First-principles data

[HSE] AlLiGeO₄ (Imma, #74): K_HSE06 = 165 GPa, modulus of rigidity from HSE06 = 104 GPa, elastic modulus E at the HSE06 level = 257 GPa
[HSE] neodymium oxyselenide (P3̄m1, #164): K_HSE06 = 107 GPa, modulus of rigidity from HSE06 = 58 GPa, elastic modulus E at the HSE06 level = 148 GPa